Computed values

polar orthorhombic (Pca21) Hf0.75Zr0.25O2 with Sc on 12.5% of the cation sites and compensating vacancies on 3.12% of the O sites, stress-free, one quasi-random Hf21Zr7Sc4O62 cell, single domain, axis 1 the long one and 3 along the polarization as counted from fluorite by r²SCAN+rVV10 (remark: not checked against measurements) → piezoelectric stress constant e31 0.37 C m⁻², piezoelectric stress constant e32 -1.37 C m⁻², piezoelectric stress constant e15 0.11 C m⁻², piezoelectric stress constant e24 0.76 C m⁻²
cation-deficient wurtzite Zn0.67Mg0.33O with 2.08% of cation sites vacant to compensate In on 4.17% of cation sites, zero stress, one Zn29Mg16In2O48 special quasirandom structure (SQS), single-domain by GGA-PBEsol (remark: not checked against measurements) → piezoelectric stress constant e31 -0.54 C m⁻², piezoelectric stress constant e15 -0.43 C m⁻², substrate-clamped piezoelectric coefficient (e31,f) -1.67 C m⁻²